formula  system  functional  remark  result
beta-Ga₂O₃  Hᵢ–Hᵢ center, charge 0, atom: Ga with 6 O at 1.93 to 2.05 Å, 2.4 Å from the defect  HSE06 ΔSCF on r2SCAN geometries  such values missed their lab check, which had only other elements  core-level Ga 2p binding-energy shift (relative to the same site in the perfect crystal) 0.07 eV; core-level Ga 2p binding-energy shift (relative to the mean over Ga's sites in the perfect crystal) 0.03 eV
amorphous ternary oxide containing indium and gallium in a mole ratio of 1 to 5  Ga atom (neighbours O at 1.89, 1.90, 1.93 and 2.20 Å; H at 1.55 Å; nearest metal Ga at 2.69 Å; 1.55 Å from the defect) at an O vacancy holding one H (charge -1; as H on metal; the missing O was bonded to 3 Ga; nearest metals Ga at 2.1 Å, Ga at 2.2 Å, Ga at 2.3 Å, Ga at 3.1 Å and Ga at 3.7 Å)  r2SCAN ΔSCF  not checked against measurements; a learned potential made the glass; metals trap two of the electrons, and in HSE06 such forms are almost never as stable as charge +1; includes a lasting rearrangement of the glass; without the cell's charged background, about 0.2 eV higher per unit of positive charge  core-level Ga 2p binding-energy shift (relative to its element's mean in the defect-free film) -0.14 eV